First-principles data

Task: estimate the LAK with a full core hole on r2SCAN geometries result for an O atom (of a hydroxyl; neighbours Ga at 1.99 Å (which has 4 O), Zn at 2.03 Å (4 O), Zn at 2.15 Å (4 O); H at 0.969 Å; 0.97 Å from the defect) at interstitial H (charge +1; as a hydroxyl; nearest metals Ga at 2.4 Å, Zn at 2.4 Å, Zn at 2.6 Å, Ga at 3.2 Å and Zn at 3.4 Å) in amorphous In-Ga-Zn oxide (In:Ga:Zn = 1:3:6) (1 eV broadening, energy scale calibrated to ZnO's measured peak) (remark: such values missed their lab check; a learned potential made the glass).
Answer: onset of the O K-edge absorption (where the cross-section reaches 0.25 Mb) 533.54 eV, centroid of the O K-edge absorption (over 528 to 548 eV) 539.35 eV, peak energy of the O K-edge absorption (1st of 4 peaks) 535.5 eV, peak energy of the O K-edge absorption (2nd of 4 peaks) 537.3 eV, peak energy of the O K-edge absorption (3rd of 4 peaks) 539.4 eV and peak energy of the O K-edge absorption (4th of 4 peaks) 544.0 eV

Q: What does PBEsol (partly with r2SCAN force constants) + T-matrix and Boltzmann transport give for Na at the Ga position in 3C-gallium monophosphide (q = -2, defect density 1×10²⁰ cm⁻³, without phonon-carrier scattering) (remark: the same calculation in r2SCAN missed its lab check on dopants that give free carriers; the defect's scattering is probably a little low)?
A: The lattice thermal conductivity at 300 K (free paths limited by boundaries to 20 nm) is 5.87 W/(m K), the lattice thermal conductivity at 300 K (free paths limited by boundaries to 100 nm) is 11.4 W/(m K) and the lattice thermal conductivity at 300 K (free paths limited by boundaries to 1000 nm) is 18.6 W/(m K).

Q: What does CCSD(T)//ωB97X-D3(BJ) give for O⁺ fragment ion production via e⁻ + TeO2Cl → TeOCl + O⁺ + 2e⁻ in the gas phase (remark: not checked against measurements)?
A: The thermochemical threshold energy at 0 K is 15.85 eV.

Task: estimate the LAK on r2SCAN geometries result for an O atom (neighbours Ga at 1.81 Å (which has 4 O), Zn at 1.92 Å (4 O), In at 2.23 Å (5 O); 3.45 Å from the defect) at an O vacancy (charge 0; the missing O was bonded to 2 In and 2 Zn; nearest metals In at 1.7 Å, In at 2.2 Å, Zn at 2.2 Å, Zn at 2.6 Å and In at 3.4 Å) in amorphous oxide with a metal composition of In:Ga:Zn = 4:2:3 (remark: such values missed their lab check; a learned potential made the glass).
Answer: quadrupole coupling C_Q of ¹⁷O 4.76 MHz and field-gradient asymmetry η 0.16

Q: What does HSE06 on r2SCAN geometries give for an O vacancy (charge +1; the missing O was bonded to 4 In; nearest metals In at 1.7 Å, In at 2.2 Å, In at 2.3 Å, In at 2.4 Å and Zn at 3.7 Å) in amorphous oxide with a metal composition of In:Ga:Zn = 5:1:6 (remark: not checked against measurements; a learned potential made the glass; it may ionize in a larger cell; this form is never the stable one in HSE06)?
A: The standard deviation of the whole ESR pattern from In, Ga and H hyperfine splittings is 269.4 mT, the standard deviation of the whole ESR pattern from In, Ga and H hyperfine splittings (without the nucleus that adds most) is 85.6 mT and the participation ratio of the spin (as a share of a cell of about 160 atoms) is 0.087.

Task: estimate the PBEsol + Landauer transport result for copper at the symmetric [-111] tilt boundary Σ7 (321) of bcc molybdenum (occupying Mo lattice sites, 1.08 solutes per nm²) (remark: the same calculation in r2SCAN missed its lab check on pure metals' clean boundaries; may not be converged).
Answer: specific resistance added to the clean boundary's 0.081 fΩ m², specific resistance 0.820 fΩ m², mean electron reflection probability 50.3 % and Landauer conductance per area 0.6130 ×10¹⁵ S/m²

Q: What does HSE06 ΔSCF on r2SCAN+rVV10 geometries give for a Zn atom (bonded to 2 Cl, and to 2 O of the surface) of intact adsorbed ZnCl2 on OH-terminated amorphous InGaZnO4 (6.9 OH nm⁻²) (at a coverage of 0.86/nm²) (remark: not checked against measurements; one small patch, and a learned potential made the glass; the surface is metastable, as it has a lower form; a bond of the surface opens)?
A: The core-level Zn 2p3/2 binding-energy shift (relative to Zn bonded to 2 Cl in gaseous ZnCl2) is -3.63 eV.

Q: What does ωB97X-D3(BJ) give for gaseous PdO(OH) (name: hydroxooxopalladium)?
A: The Hirshfeld charge on the Pd atom is 0.69 e, the Hirshfeld charge on the lone O on the central Pd is -0.32 e, the Hirshfeld charge on the hydroxo ligand is -0.38 e, the Hirshfeld spin population on the Pd atom is 1.55, the Hirshfeld spin population on the lone O on the central Pd is 1.23 and the Hirshfeld spin population on the hydroxo ligand is 0.22.

Task: estimate the transition-state theory on RPBE//r2SCAN+rVV10 result for the etch step SF6(g) → 3 F (each on 1 Si) + SF3 (near the surface, with no covalent bond to it), where the SF3 is held as a cation (SF6 breaking its S-F bond) on pristine CoSi2(111) with its top three atomic layers stacked Si/Co/Si (1.10 nm² surface cell) (remark: not checked against measurements).
Answer: log10 of the rate of crossing the barrier in s⁻¹ (from the gas at 1 Torr, per free site, 25 °C) -8.3, log10 of the rate of crossing the barrier in s⁻¹ (from the gas at 1 Torr, per free site, 250 °C) -3.2 and log10 of the rate of crossing the barrier in s⁻¹ (from the gas at 1 Torr, per free site, 600 °C) -0.3

Q: What does ωB97M-V//ωB97X-D3(BJ) give for the gas-phase ion-pair formation e⁻ + BCl2(O2CH) → BCl(O2CH)⁺ + Cl⁻ + e⁻ (remark: not checked against measurements)?
A: The thermochemical threshold energy at 0 K is 8.29 eV.

Q: What does r2SCAN give for interstitial H in Si2N2O (Cmc21) (charge +1) (remark: such values missed their lab check)?
A: The initial-state N 1s binding-energy shift from the perfect crystal (one atom 3.0 Å from the defect's centre) is 0.80 eV, the initial-state O 1s binding-energy shift from the perfect crystal (one atom 3.3 Å from the defect's centre) is 0.59 eV, the initial-state O 1s binding-energy shift from the perfect crystal (one atom 3.6 Å from the defect's centre) is 1.06 eV and the initial-state N 1s binding-energy shift from the perfect crystal (one atom 3.7 Å from the defect's centre) is 0.92 eV.

Q: What does HSE06 on r2SCAN geometries give for an In atom (bonded to 5 O; to 6 O without the defect; 2.30 Å from the defect) at an O vacancy (charge +2; the missing O was bonded to 1 In and 4 Zn; nearest metals Zn at 2.0 Å, Zn at 2.0 Å, In at 2.3 Å, Zn at 2.8 Å and Zn at 2.9 Å) in amorphous oxide of In and Zn in the atomic ratio 1:3 (remark: such values missed their lab check, which had only other elements; a learned potential made the glass)?
A: The quadrupole coupling C_Q of ¹¹⁵In is 158 MHz.

Task: estimate the B3LYP-D4/C-PCM result for Ti–O bond cleavage in the titanium silicate cluster model Ti(OH)3–OSi(OH)3 by HF with H3O⁺ in aqueous solution (3 more waters included explicitly, 1 mol dm⁻³ etchant with its components already associated, metal first takes up the new ligand) (remark: this method missed its lab check; the metal has fewer neighbors than in many solids, so may react far more easily than its film; the metal may hold too few waters; ωB97M-V's barriers on metals are below measured ones; forms with a further bridge, which can be much lower, were left out).
Answer: Gibbs energy rise at 25 °C (between the two points that set ωB97M-V's barrier) 42.2 kJ/mol

Task: estimate the r2SCAN+rVV10 result for a free-standing (001) film of 2 cation layers cut from tetragonal (P42/nmc) Hf0.5Zr0.5O2 (indexed on a 3.6 × 3.6 × 5.2 Å cell, Hf and Zr in alternate planes, in-plane lattice relaxed, with areas as cut, bare, held to its symmetry) (remark: not checked against measurements; keeps its phase only while its symmetry is held).
Answer: surface energy (mean of both faces) 1.0 J/m2, energy relative to the bulk monoclinic (P21/c) phase 888.0 meV per cation and magnitude of the difference between its faces' vacuum levels 0.00 eV

Task: estimate the transition-state theory on rev-vdW-DF2//r2SCAN+rVV10 result for tricarbonyl(trimethylenemethane)ruthenium adsorbed on a full inhibitor layer of acetic acid (bound by AcOH + OH* → C2H3O2* + H2O; 0.7 per nm²) on methylated a-SiO2 slab modeling SiOCH, bearing 2.8 Si-CH3 groups and 1.4 OH groups per nm² (1.45 nm² supercell, gas pressure 10 Pa) (remark: not checked against measurements; one patch of a glass that a learned potential made; the slab may have a lower form; with estimated vibrations).
Answer: log10 of the equilibrium fractional coverage by the intact molecule, ignoring reactions (250 °C) -10.0

Q: What does LAK on r2SCAN geometries give for an O atom (bonded to 3 Ga; 2.83 Å from the defect) at an O vacancy holding one H (charge -1; as H on metal; the missing O was bonded to 2 In and 1 Ga; nearest metals Ga at 1.7 Å, In at 2.3 Å, In at 2.4 Å, Ga at 3.1 Å and In at 3.2 Å) in amorphous oxide of In and Ga in the atomic ratio 1:1 (remark: such values missed their lab check; a learned potential made the glass; metals trap two of the electrons, and in HSE06 such forms are almost never as stable as charge +1)?
A: The quadrupole coupling C_Q of ¹⁷O is 5.05 MHz.